Calculations on the rhombohedral CuFeO3 (0001) surface (space group R-3) (13.6 Å film) with DFT (PBEsol) (remark: not the ground state) yield a total magnetic moment per atom of 0.6 μ_B/atom. With HISS, we obtain for a 2D slab of monoclinic SnVHf2S8 (space group P2/m) (2 layers) a total magnetic moment per atom of 0.1 μ_B/atom.